First-principles data

rhombohedral Bi2CaTeSe3 in R3m, no. 160 was studied in r2SCAN+rVV10, where its average volume per atom equals 29.7 A^3/atom. Within HSE, cubic Ru2TiAlSr3KO12 in Fd-3m, no. 227 is found to have a calculated band gap of 1.59 eV. Within r²SCAN, Mg3Cd2O5 in R-3m is found to have a calculated lowest direct bandgap of 2.32 eV. Within a learned potential, on a structure that the potential relaxed and DFT didn't, MgNi3P2 in Pmc21 is found to have a mean atomic volume of the structure optimised with a machine-learned potential and not with DFT of 12.19 A^3/atom, a ΔEf with both energy and relaxation from an ML potential instead of DFT of -0.535 eV atom⁻¹ and a MLIP energy above competing phases (MLIP-relaxed structure, no DFT relaxation) of 79 meV atom⁻¹. Within r2SCAN+rVV10, monoclinic MoSn2O7 in P2_1, no. 4 is found to have a total magnetic moment per atom of 0.00 μ_B/atom. rhombohedral NiCdMg3Ca2S7 in R3m, no. 160 was studied in r²SCAN, where its energy above the convex hull of competing phases equals 71 meV atom⁻¹. tetragonal NbIn3S6 in I-4m2, no. 119 was studied in r2SCAN+rVV10, where its calculated density equals 4.53 g cm⁻³, its energy above the convex hull of competing phases equals 103 meV atom⁻¹, its E_coh equals 4.13 eV atom⁻¹ and its D(EF) equals 0.22 per eV per atom. The (001) surface of Ag2GeMo2S3 in Pm was studied in r2SCAN+rVV10, where its surface energy γ equals 0.82 J m⁻². Within r2SCAN+rVV10, trigonal Sn8Sr in P-3m1, no. 164 is found to have a total magnetic moment per atom of 0.00 μ_B/atom. Within r2SCAN+rVV10, triclinic ZnAg4S3 in P1, no. 1 is found to have an average volume per atom of 20.0 A^3/atom. Within r²SCAN, monoclinic NiP2Se7 in C2, no. 5 is found to have a total magnetic moment per atom of 0.00 μ_B/atom. Within HSE, Y2Ru2O7 in Fd-3m is found to have a calculated band gap of 1.58 eV. tetragonal CuB2O4 in I-4, no. 82 (double counting: following, bands: r2scan, kelvin: 600) was studied in r2SCAN+DMFT at 600 K, where its proportion of states on the magnetic ions at the poorer edge of the DMFT band gap, defined as 0 if the gap is absent or set by a broad band equals 77 %. hexagonal Hf2ScO6 in P-62m, no. 189 was studied in GGA-PBEsol, where its calculated density equals 9.54 g cm⁻³, its energy above the convex hull of competing phases equals 245 meV atom⁻¹ and its D(EF) equals 0.57 per eV per atom. Within r²SCAN, tetragonal V2ScGe in P4_2/n, no. 86 is found to have a total magnetic moment per atom of 0.00 μ_B/atom. Within r²SCAN, tetragonal Pb3Mg4Na4 in I4/mmm, no. 139 is found to have a formation enthalpy of -0.21 eV atom⁻¹.